Computed values

With r²SCAN, we obtain for tetragonal Ba2CaMoO6 (I4/m) a density of 5.70 g/cm³, an energy above competing phases of -48 meV/atom and a cohesive energy of 5.83 eV/atom.
Calculations on tetragonal CaCu2SiS4 (I-42m) with r²SCAN yield a density of 3.43 g/cm³ and a cohesive energy of 4.30 eV/atom.
Calculations on orthorhombic Fe6OF11 (Amm2) with r2SCAN+U yield a density of 4.31 g/cm³ and an energy above competing phases of 16 meV/atom.
Calculations on rhombohedral RbSrF3 (rubidium strontium fluoride) (R-3) with r²SCAN yield a density of 3.52 g/cm³, an energy above competing phases of 72 meV/atom and a cohesive energy of 4.66 eV/atom.
Calculations on triclinic MgCoB2O5 (P-1) with r2SCAN+U yield a density of 3.55 g/cm³ and an energy above competing phases of 11 meV/atom.
With r²SCAN, we obtain for orthorhombic Cr3BC (Cmcm) (spin-paired calculation) a density of 6.55 g/cm³, a cohesive energy of 4.95 eV/atom and a states at Fermi level of 0.73 per eV per atom.
With r²SCAN, we obtain for monoclinic CsPb3O6 (C2/m) (spin-paired calculation) a density of 6.73 g/cm³, a cohesive energy of 3.66 eV/atom and a states at Fermi level of 0.14 per eV per atom.
Calculations on tetragonal Ta3Ni2C3 (I4/mmm) with r²SCAN yield a density of 12.60 g/cm³, a cohesive energy of 7.48 eV/atom and a states at Fermi level of 0.43 per eV per atom.
Calculations on orthorhombic YPaPt2 (Pmmn) with r²SCAN yield a density of 13.22 g/cm³, a cohesive energy of 6.68 eV/atom and a states at Fermi level of 0.948 per eV per atom.
With r²SCAN, we obtain for SrCa5Pb3 (Imm2) a density of 4.46 g/cm³, an energy above competing phases of 40 meV/atom and a cohesive energy of 2.99 eV/atom.
Calculations on orthorhombic Zr2In (Cmmm) with r²SCAN yield a density of 7.33 g/cm³, an energy above competing phases of 45 meV/atom, a cohesive energy of 4.90 eV/atom and a states at Fermi level of 0.91 per eV per atom.
Calculations on Ca3TlN (Pm-3m) with r²SCAN yield a density of 4.73 g/cm³, a cohesive energy of 3.39 eV/atom and a states at Fermi level of 0.55 per eV per atom.
Calculations on orthorhombic BaHgSnS4 (Ama2) with PBE yield a density of 4.74 g/cm³, an energy above competing phases of -23 meV/atom and a cohesive energy of 3.37 eV/atom. Experiment gives BaHgSnS4 (β, orthorhombic) a density of 4.96 g/cm³ (directly measured density).
With PBE, we obtain for PbGeTeS (Pc) a density of 6.50 g/cm³, an energy above competing phases of 37 meV/atom and a cohesive energy of 3.34 eV/atom.
With r²SCAN, we obtain for cubic Nd2CuZn (Pm-3m) a density of 7.29 g/cm³, an energy above competing phases of 32 meV/atom and a states at Fermi level of 0.87 per eV per atom.
Calculations on tetragonal SmBi2O4I (P4/mmm) with r2SCAN+rVV10 yield a density of 8.43 g/cm³ and an energy above competing phases of -88 meV/atom.